Simulation summary

MACE-MPA-0 (machine-learned potential) run on TaIr6Ni2 (C2/m) finished: mean atomic volume = 14.0 Å3/atom
WC run on CoCuBi (F-43m) finished: softest optical mode frequency at q = 0 (negative if unstable) = 127.6 cm-1
PET-OMat-S (machine-learned potential) run on CaTiPb2O6 (P4mm), +1.5% biaxial strain in the (001) plane, other dimensions held finished: E(ε) − E(0) = 4.238 meV atom⁻¹, average in-plane stress (tensile positive) = 2.842 GPa
DFT-LDA run on CaFe2Si2 (I4/mmm), -2% uniaxial strain along [001] finished: near-Fermi-level density of states (DOS, window half-width ≈ 0.2 eV) = 0.782 states/eV per atom, maximum spin magnetic moment on a single atom = 0.000 μB
TM run on Ag3NbSe2Te2 (Fmm2), on the lattice of K3NbSe2Te2 finished: electron effective mass = 1.39 m₀
DFT (PBEsol) run on BaCoO2 (Cmme), -1.5% biaxial strain in the (010) plane finished: distance from Ba to its farthest first-shell neighbor = 3.254 Å, strain component in the direction normal to (010) = 1.024 %
MACE-MPA-0 (machine-learned potential) run on V4MnIr5 (P4/mmm) finished: B0 = 230 GPa
MACE-MPA-0 (machine-learned potential) run on Ga7NP3As3 (R3m) finished: Voigt–Reuss–Hill shear modulus = 32.24 GPa, VRH Young's modulus = 84.59 GPa, elastic stiffness coefficient c11 = 115.9 GPa, elastic stiffness coefficient c12 = 60.25 GPa, elastic stiffness coefficient c13 = 44.18 GPa, elastic stiffness coefficient c33 = 147.2 GPa